Calculated properties

[PBEsol] Ba2SrHfTi2O9 in Cmmm, #65: formation enthalpy = -3.33 eV/atom
[PBE] CdO in Fm-3m: cell length a = 4.783 Å, density = 7.795 g/cc, average distance from each atom to its closest neighbor = 2.392 Å, average distance d_avg from Cd to the 6 nearest atoms = 2.392 Å [measured: a = 4.7 Å, density = 8.15 g/cm³ (293 K, crystalline)]